Calculated properties

r²SCAN gives a regular C-C bond with an added Cl atom near the SiO2/polar-face 4H-SiC interface (model 4) (1.1 Å deep in 4H-SiC, interface 1, Si-face (0001) 4H-SiC/SiO2) (remark: one site in one model; the passivant doesn't stay bonded at the defect; its depth differs with its charge; not checked against measurements) an energy change on passivation with the atomic chemical potential set by Cl2 molecules and the Fermi level at the center of the 4H-SiC bandgap (negative if energy is released) of 0.60 eV and a passivation energy ΔE_pass with HCl as precursor and 1/2 H2 as by-product (negative = exothermic), E_F at midgap of 4H-SiC of 1.57 eV.
r²SCAN predicts that an O vacancy near the Al2O3-on-Si(001) interface after Cl addition to the defect (depth 0.2 Å into a-Al2O3 above interface 1, the upper Si(001) face) (remark: one site in one model; not checked against measurements) has a ΔE_rxn for passivation (ref. molecular Cl2, E_F at Si midgap, neg. = exothermic) of -0.49 eV and a HCl passivation energy E_pass with 1/2 H2 evolved (E_F = E_v + E_g/2 of Si, exothermic if negative) of 0.48 eV.
r²SCAN gives a Ge dangling bond (Ge_3≡Ge•) with added Cl near the GeO2/Ge(001) interface (d_int = 1.5 Å (in Ge, from interface #2)) (remark: one site in one model; the site was built around H, so may be tight; a lower structure may be missing; not checked against measurements) a ΔE_rxn for passivation (ref. molecular Cl2, E_F at Ge midgap, neg. = exothermic) of -1.20 eV and a HCl passivation energy E_pass with 1/2 H2 evolved (E_F = E_v + E_g/2 of Ge, exothermic if negative) of -0.23 eV.
HISS gives an O vacancy with added 2 Cl near the interface of SiO2 on Si(001) (model 2) (d_int = 0.8 Å (in Si, from interface #1)) (remark: one site in one model; includes a wider rearrangement of the stack; not checked against measurements) a ΔE_rxn for passivation (ref. molecular Cl2, E_F at Si midgap, neg. = exothermic) of -2.89 eV and a passivation reaction energy (negative if exothermic) from 2 HCl, releasing H2 (Fermi level at mid-gap of Si) of -0.85 eV.